Computed values

| compound | space group | case | method | remark | result |
|---|---|---|---|---|---|
| TaNbVN3 | P3, trigonal | neutral vanadium antisite on the Ta site, 36-atom simulation cell, with respect to the elemental phases | PBE | doubtful: it includes the strain energy of another functional's geometry | defect formation enthalpy ΔHf 0.46 eV |
| antimony orthophosphate(010) surface | P2_1/m, monoclinic | t_film = 18.2 Å | PBEsol | - | avg. NN distance rNN 1.649 Å; height difference between the highest and lowest nuclei in the film 16.78 Å; shortest interatomic contact 1.528 Å |
| KLiTaNbO6 | C2, monoclinic | - | r2SCAN | - | calculated energy gap 4.28 eV |
| VTaC2 | R-3m | Ti substituting for Ta, 1 in 7 | PBE | - | ΔE_sub -0.84 eV |
| bcc Fe | Im-3m | (001) surface, 14.2 Å film | PBE | - | avg. NN distance rNN 2.446 Å; height difference between the highest and lowest nuclei in the film 12.79 Å; shortest interatomic contact 2.437 Å |
| ZrSSe | P3m1, trigonal | 2D slab, 1 monolayer | PBE+D3(BJ) | - | cleavage energy Ecl 0.42 J/m² |
| Ga3Al2P3As2 | Cm | In substituting for Ga (next to 4 As), 1 in 9 | PET-MAD-S 1.6 (machine-learned potential) | - | ΔE_sub 0.41 eV |
| TaMoS4 | Pmmn, orthorhombic | 2D slab, 1 monolayer | r2SCAN+rVV10 | - | cleavage energy Ecl 0.38 J/m² |
| RhNiAs(100) surface | P4/nmm, tetragonal | t_film = 3.6 Å | PBEsol | - | average DOS within approximately ±0.2 eV of the Fermi level 0.820 states/eV per atom |
| alpha-PbO2-type GeO2 | Pbcn | (100) surface, 8.7 Å film | MACE-MPA-0+D3(BJ) (machine-learned potential) | - | E_surf 1.88 J/m² |
| Ta2VC3(100) surface | Immm, orthorhombic | t_film = 9.2 Å | PBE | doubtful: it includes the strain energy of another functional's geometry | E_surf 3.26 J/m² |
| Ge2PBr | Pmn21 | - | PBE | doubtful: the k-points may have missed a band edge, or a crossing of bands | calculated energy gap 1.14 eV |
| Bi2ScFeO6 | R3, rhombohedral | - | LDA | - | maximum site-projected spin moment 4.075 μ_B |
| ordered Si0.25Ge0.75 | P3m1, trigonal | - | PBEsol | - | ΔE_mix vs. P63/mmc Si and P63/mmc Ge 11.26 meV per atom |
| germanium carbide | P6_3/mmc, hexagonal | 2D slab, 1 monolayer | LDA | - | E_vac − E_VBM 4.74 eV |
| YSc4N5(010) surface | Immm, orthorhombic | t_film = 9.2 Å | revTPSS | doubtful: it includes the strain energy of another functional's geometry | E_surf 1.25 J/m² |